At the WC level, γ-titanium aluminide (at a pressure of 20 GPa) shows a (ρλ)_ab of 7.079 10⁻¹⁶ Ω m² and an out-of-plane (c-axis) ρλ product of 9.286 10⁻¹⁶ Ω m².